Computed values

According to r²SCAN, ZrOs in Pm-3m (r2SCAN structure) has a v_F (Fermi-surface average) of 9.40 ×10⁵ m/s. At the r²SCAN level, L12 HfIr₃ (relaxed using the r2SCAN functional) shows a v_F (Fermi-surface average) of 6.26 ×10⁵ m/s.